crystal, space group, system, theory, remark, result
Bi2Ca2O7, Imma, -, TPSSh, -, theoretical band-gap energy 1.55 eV
ZnHg2CdS4, P3m1, -, Stillinger-Weber (force field), -, mean atomic volume 23.6 Å^3/atom
LuSeO3Cl (0 1 0), Pnma, film thickness 6.8 Å, DFT (r2SCAN), -, conduction band minimum below the vacuum level 2.56 eV
Hf2Zr7, P-62m, "Ti substituting for Hf, 1 in 6", hybrid DFT (HSE06), -, density of states N(E) averaged over approximately EF ± 0.4 eV 0.812 states/eV per atom
SrBaPo2, P4/mmm, -, hybrid DFT (HSE06), -, Debye temperature from elastic wave velocities 156.9 K
PdYGe2 (0 1 0), P2_1/m, film thickness 8.5 Å, DFT (PBEsol), -, WF 4.07 eV
Bi3Te2Se2, C2/m, "(110) surface, 4.2 Å film", DFT (r2SCAN), -, density of states N(E) averaged over approximately EF ± 0.2 eV 0.606 states/eV per atom
Al5SiAs2Sb4, Cm, far pair, DFT (r2SCAN), doubtful: the reference from which the result counts may be unsound, E_int of the pair (< 0 for attraction) -0.081 eV